{"compound": "hcp Cd", "space_group": "P63/mmc", "system": "In substituting for Cd, 1 in 36", "method": "WC", "density of states N(E) averaged over approximately E_F ± 0.4 eV [states/eV per atom]": 0.283}
{"compound": "C15 Laves phase V2Ta", "method": "r2SCAN+SOC", "density of states N(E) averaged over approximately E_F ± 0.4 eV [states/eV per atom]": 1.262}